With EAM (force field), we obtain for Pt₃NiAl₄ intermetallic in R3, #146 a cell volume per atom of 15 Å^3/atom.
With DFT (PBE), we obtain for Cu₃Mn intermetallic in Pmmm, #47 (on the lattice of Cu3Zn) a theoretical band gap of 0.0 eV.